{"formula": "intermetallic CoNiAl₂ (001)", "sg": "P2₁, monoclinic", "case": "18.3-Å-thick slab", "xc": "MACE-MPA-0 (machine-learned potential)", "surface energy σ [J/m²]": 2.5}
{"formula": "LaPd2As2", "sg": "I4/mmm", "case": "(100) surface, 10.6 Å film", "xc": "SevenNet-0 (machine-learned potential)", "surface energy σ [J/m²]": 0.6}
{"formula": "anti-CdI2-type dititanium oxide (112̄0)", "sg": "P3̄m1, trigonal", "case": "7.4-Å-thick slab", "xc": "PBE", "surface energy σ [J/m²]": 2.1}
{"formula": "RbAgHfTe3", "sg": "P21/m", "case": "(010) surface, 4.2 Å film", "xc": "LDA", "remark": "doubtful: it includes the strain energy of another functional's geometry", "surface energy σ [J/m²]": 0.4}
{"formula": "intermetallic RhCu₂ (001)", "sg": "I4/mmm, tetragonal", "case": "21.8-Å-thick slab", "xc": "PBE", "surface energy σ [J/m²]": 1.5}
{"formula": "D019 Mg₃Sn (0001)", "case": "12.9-Å-thick slab", "xc": "MACE-MPA-0 (machine-learned potential)", "surface energy σ [J/m²]": 0.5}
{"formula": "Y₂ScInN₄ (yttrium scandium indium nitride)", "sg": "I4̄m2, tetragonal", "case": "(100) surface plane, 9.6-Å-thick slab", "xc": "PBE", "surface energy σ [J/m²]": 0.9}
{"formula": "WMo3N2", "sg": "Imm2", "case": "(100) surface, 6.3 Å film", "xc": "MACE-MPA-0 (machine-learned potential)", "surface energy σ [J/m²]": 2.1}